Simulation summary

BiS3Sb [R3m] by PBE+D3 -> theoretical lowest direct band-gap energy E_dir 0.352 eV
O4SiSn [P63mc] by DFT-LDA -> theoretical lowest direct band-gap energy E_dir 2.899 eV
Be3ZnO4 [I-42m], +1.5% biaxial strain in the (001) plane, other dimensions held by DFT (PBEsol) -> theoretical lowest direct band-gap energy E_dir 4.189 eV
AgCs2S4Ta [Fddd], +3% uniaxial strain along [100] by DFT (PBEsol) -> theoretical lowest direct band-gap energy E_dir 2.705 eV
Al2GaIn3O6, 2D sheet by HSE06@PBE -> theoretical lowest direct band-gap energy E_dir 1.477 eV
F2LaN2Ta [Cmc21], +2.25% shear strain between [001] and [010] by HSE06@PBE -> theoretical lowest direct band-gap energy E_dir 4.255 eV
Ge3O6S [Cmcm] by PBE0@PBE -> theoretical lowest direct band-gap energy E_dir 4.714 eV
CaGe2O5 [P-1], +3% uniaxial strain along [010] by revPBE+D3(BJ) -> theoretical lowest direct band-gap energy E_dir 2.316 eV
HfO6Pb2Zr [P4mm] by DFT (PBE) -> theoretical lowest direct band-gap energy E_dir 2.501 eV
BaSrZrSnO6 [F-43m], +1.2% biaxial strain in the (001) plane by r2SCAN meta-GGA -> theoretical lowest direct band-gap energy E_dir 4.911 eV
Bi2Sb2S3Te3 [Cm], +2% biaxial strain in the (010) plane by PBE+D3(BJ) -> theoretical lowest direct band-gap energy E_dir 0.577 eV
Ca2HfO6Zr [Fm-3m], on the lattice of Sr2ZrHfO6 by WC -> theoretical lowest direct band-gap energy E_dir 3.404 eV
O6Pb2TiZr [Pmm2] by HSE06 hybrid DFT -> theoretical lowest direct band-gap energy E_dir 3.623 eV
HfSSe [P3m1], +1.5% biaxial strain in the (0001) plane by DFT-LDA -> theoretical lowest direct band-gap energy E_dir 1.407 eV
Br3Cs2I3Sn [Fmm2], +2.4% biaxial strain in the (100) plane by r2SCAN meta-GGA -> theoretical lowest direct band-gap energy E_dir 0.853 eV; vs experimental value: unstrained Br3Cs2I3Sn (cubic, Fm-3m): band gap 1.43 eV
InGaSe2, sheet, +0.75% biaxial strain in its plane by HSE06+D3(BJ) -> theoretical lowest direct band-gap energy E_dir 2.507 eV
HgS3TeZn3 [Cm], +1.5% uniaxial strain along [001] by HSE06+D3(BJ)-ATM -> theoretical lowest direct band-gap energy E_dir 0.877 eV
MgCd2Te3 [P3m1], +1% biaxial strain in the (0001) plane by HSE06@PBE -> theoretical lowest direct band-gap energy E_dir 1.819 eV
S3SeSn2 [P3m1] by HSE06 hybrid DFT -> theoretical lowest direct band-gap energy E_dir 1.992 eV
BrCs2I [Fm-3m], +0.8% biaxial strain in the (001) plane by PBEsol0 -> theoretical lowest direct band-gap energy E_dir 5.781 eV
CaO2Sn [R3m], on the lattice of BaSnO2 by PBE0@PBE -> theoretical lowest direct band-gap energy E_dir 3.618 eV
Al2NbO8Ta [Cm], -1.2% biaxial strain in the (010) plane by HSE06@PBE -> theoretical lowest direct band-gap energy E_dir 5.944 eV
Hf3ZrO8 [P-4m2] by PBE0@PBE -> theoretical lowest direct band-gap energy E_dir 7.098 eV
CdI2-type HfS2 by LDA (VWN) -> theoretical lowest direct band-gap energy E_dir 1.631 eV